Simulation summary

compound  case  theory  initial length of the H–Si bond to the surface [Å]  net Bader charge of the kicked hydrogen atom prior to recoil [e]  mean partial charge from Bader analysis on the silicon attached to it before momentum transfer [e]
β-Si3N4(0001) with 6.0 Si-H and 6.0 NH per nm²  recoil ejection of H from the surface, kick along the outward normal to the H atom, which has 1 H-Si bond to the surface and is outermost, 1.50 nm² cell at 0 K  r2SCAN meta-GGA  1.48  -0.67  2.97